{"compound": "Y4RuZn3", "space_group": "P4/mmm", "method": "r2SCAN+rVV10", "average DOS within approximately ±0.2 eV of the Fermi level [states/eV per atom]": 0.735}
{"compound": "Sr2Mg2HfScPd4", "space_group": "C222", "method": "r²SCAN", "formation energy per atom [eV/atom]": -0.56}
{"compound": "rhombohedral Al4PAs3", "space_group": "#160", "method": "MS-PBEl", "conduction-band effective mass [m0]": 0.33}
{"compound": "NaAg4Cl5", "space_group": "I4/mmm", "method": "PET-MAD-S 1.6+D3(BJ) (machine-learned potential)", "shear modulus (VRH average) [GPa]": 7.31, "VRH Young's modulus [GPa]": 20.78, "elastic stiffness c11 [GPa]": 55.28, "elastic stiffness c12 [GPa]": 46.56, "elastic stiffness c13 [GPa]": 30.88, "elastic stiffness c33 [GPa]": 73.14}
{"compound": "AgCu2AsTe4", "space_group": "I-42m", "method": "HSE", "remark": "doubtful", "calculated band gap E_g [eV]": 0.22}
{"compound": "trigonal RbAlSbH", "space_group": "#156", "method": "HSE", "calculated lowest direct band-gap energy E_dir [eV]": 2.374}
{"compound": "InGa3P3As", "space_group": "Amm2", "system": "-0.5% uniaxial strain along [001]", "method": "HSE", "lattice constant a [angstrom]": 3.982, "lattice parameter b [angstrom]": 7.976, "c-axis lattice parameter [angstrom]": 11.21, "D_calc [g/cc]": 4.585, "mean NN distance [angstrom]": 2.395, "shortest center-to-vertex distance in the As coordination polyhedron [angstrom]": 2.467}
{"compound": "rhombohedral BeZn3S2Se2", "space_group": "#160", "method": "r²SCAN", "remark": "without LO-TO splitting", "highest Γ-point phonon frequency [1/cm]": 581}
{"compound": "trigonal NaGeAs", "space_group": "#156", "method": "PBEsol+D3", "shear modulus (VRH average) [GPa]": 24.27, "VRH Young's modulus [GPa]": 60.20, "elastic stiffness c11 [GPa]": 96.50, "elastic stiffness c12 [GPa]": 23.10, "elastic stiffness c13 [GPa]": 17.99}
{"compound": "tetragonal Cs2Ca2AsBi", "space_group": "#99", "method": "mBEEF", "volume [Å³ per atom]": 42.3}
{"compound": "Sr2MgSe3", "space_group": "Immm", "method": "TASK", "absorption edge at α = 10 μm⁻¹ [eV]": 4.668, "spectral reflectance at 589 nm [%]": 12.81, "refractive index at 589 nm": 2.115, "imaginary part of the refractive index at 589 nm": 0.000, "refractive index at 193 nm": 2.431, "imaginary part of the refractive index at 193 nm": 1.034}
{"compound": "BeMn3Te4", "space_group": "P3m1", "system": "on the lattice of BeCd3Te4", "method": "MGGAC", "calculated band gap E_g [eV]": 1.49}